At the r2SCAN meta-GGA level, Y3Co2Pd (P4/mmm, No. 123) shows a colour CIELAB (L*) of 75, a colour CIELAB (a*) of -1, a colour CIELAB (b*) of 4 and a colour CIELAB (C*) of 4.
At the r2SCAN meta-GGA level, TaPd8Al2 (C2/m, No. 12) shows a colour CIELAB (L*) of 80, a colour CIELAB (a*) of 0.00, a colour CIELAB (b*) of -3 and a colour CIELAB (C*) of 3.
At the r2SCAN meta-GGA level, Zn3Ga2Al3 (Immm, No. 71) shows a colour CIELAB (L*) of 95, a colour CIELAB (a*) of -1, a colour CIELAB (b*) of -1 and a colour CIELAB (C*) of 2.
According to r2SCAN meta-GGA, CaNi2Zn2 (I4/mmm, No. 139) has a colour CIELAB (L*) of 82, a colour CIELAB (a*) of 0.00, a colour CIELAB (b*) of 7 and a colour CIELAB (C*) of 7.
According to r2SCAN meta-GGA, Mg2AgGa2 (C2/m, No. 12) has a colour CIELAB (L*) of 86, a colour CIELAB (a*) of -1, a colour CIELAB (b*) of -4 and a colour CIELAB (C*) of 5.
At the r2SCAN meta-GGA level, La2Pd3CuSn4 (P-4m2, No. 115) shows a colour CIELAB (L*) of 76, a colour CIELAB (a*) of 0.00, a colour CIELAB (b*) of 13 and a colour CIELAB (C*) of 13.
At the r2SCAN meta-GGA level, MgIrSn4 (I4/mcm, No. 140) shows a colour CIELAB (L*) of 82, a colour CIELAB (a*) of 1, a colour CIELAB (b*) of 2 and a colour CIELAB (C*) of 2.
According to r2SCAN meta-GGA, filled skutterudite PrFe4P12 has a colour CIELAB (L*) of 74, a colour CIELAB (a*) of 2, a colour CIELAB (b*) of 1 and a colour CIELAB (C*) of 2.
According to r2SCAN meta-GGA, La3Ag3Zn8 (Immm) has a colour CIELAB (L*) of 84, a colour CIELAB (a*) of 0.00, a colour CIELAB (b*) of 2 and a colour CIELAB (C*) of 2.
According to r2SCAN meta-GGA, VCoRu2 (P4/mmm, No. 123) has a colour CIELAB (L*) of 88, a colour CIELAB (a*) of -1, a colour CIELAB (b*) of 3 and a colour CIELAB (C*) of 3.
At the r²SCAN+rVV10 level, Hg2USe2 (C2/m, No. 12) shows a colour CIELAB (L*) of 66, a colour CIELAB (a*) of 1, a colour CIELAB (b*) of -3 and a colour CIELAB (C*) of 3.
At the r2SCAN meta-GGA level, Zr3AlB4 (Pmmm, No. 47) shows a colour CIELAB (L*) of 76, a colour CIELAB (a*) of -1, a colour CIELAB (b*) of 0.00 and a colour CIELAB (C*) of 1.
At the r2SCAN meta-GGA level, Sc3Ag2Au (P4/mmm, No. 123) shows a colour CIELAB (L*) of 64, a colour CIELAB (a*) of 15, a colour CIELAB (b*) of -3 and a colour CIELAB (C*) of 15.
According to r2SCAN meta-GGA, BaSrAuGe3 (Fmmm, No. 69) has a colour CIELAB (L*) of 72, a colour CIELAB (a*) of -1, a colour CIELAB (b*) of 1 and a colour CIELAB (C*) of 1.
At the r2SCAN meta-GGA level, ScTi3Pd12 (P4/mmm, No. 123) shows a colour CIELAB (L*) of 84, a colour CIELAB (a*) of 3, a colour CIELAB (b*) of 5 and a colour CIELAB (C*) of 6.
At the r²SCAN+rVV10 level, La6In2NF (Fm-3m, No. 225) shows a colour CIELAB (L*) of 81, a colour CIELAB (a*) of 3, a colour CIELAB (b*) of 2 and a colour CIELAB (C*) of 3.
At the r2SCAN meta-GGA level, Zr5CN4 (R-3m, No. 166) shows a colour CIELAB (L*) of 89, a colour CIELAB (a*) of -1, a colour CIELAB (b*) of 49 and a colour CIELAB (C*) of 49.
According to r2SCAN meta-GGA, Y8C3OSe4 (R-3m, No. 166) has a colour CIELAB (L*) of 61, a colour CIELAB (a*) of -3, a colour CIELAB (b*) of 3 and a colour CIELAB (C*) of 4.
According to r2SCAN meta-GGA, Hf2WMn3 (R-3m) has a colour CIELAB (L*) of 80, a colour CIELAB (a*) of -1, a colour CIELAB (b*) of -1 and a colour CIELAB (C*) of 1.
According to r2SCAN meta-GGA, Ca3Ir4Ge4 (Immm) has a colour CIELAB (L*) of 79, a colour CIELAB (a*) of 0.00, a colour CIELAB (b*) of 4 and a colour CIELAB (C*) of 4.
At the r2SCAN meta-GGA level, ZrPdAl (P-62m, No. 189) shows a colour CIELAB (L*) of 81, a colour CIELAB (a*) of -2, a colour CIELAB (b*) of 4 and a colour CIELAB (C*) of 4.
At the r2SCAN meta-GGA level, Pt3As2 (Ibam, No. 72) shows a colour CIELAB (L*) of 77, a colour CIELAB (a*) of 3, a colour CIELAB (b*) of 2 and a colour CIELAB (C*) of 4.
According to r2SCAN meta-GGA, Sr2Zn3Ga (Cm, No. 8) has a colour CIELAB (L*) of 83, a colour CIELAB (a*) of -3, a colour CIELAB (b*) of 7 and a colour CIELAB (C*) of 8.
At the r2SCAN meta-GGA level, ZrRhIn5 (P4/mmm, No. 123) shows a colour CIELAB (L*) of 77, a colour CIELAB (a*) of 1, a colour CIELAB (b*) of 0.00 and a colour CIELAB (C*) of 1.